[r2SCAN] yttrium zirconium oxide (Y4Zr3O12) in P-1, #2, (01-2) surface plane, top layer 3 O, then O, from the bulk band edges: electron affinity = 1.9 eV
[r2SCAN] half-Heusler SnPtTi, (100) surface plane, top layer Pt, then TiSn, from the bulk band edges: electron affinity = 4.0 eV
[r²SCAN+rVV10] rock-salt PbS, (210) surface plane, top layer a half-occupied layer of PbS, then PbS, from the bulk band edges: electron affinity = 3.8 eV [experiment: PbS (Fm-3m): electron affinity = 4.6 eV (300 K)]
[r2SCAN] orthorhombic SrPbO3 in Pnma, (001) surface, ending in 2 O over O, from the bulk band edges: electron affinity = 5.2 eV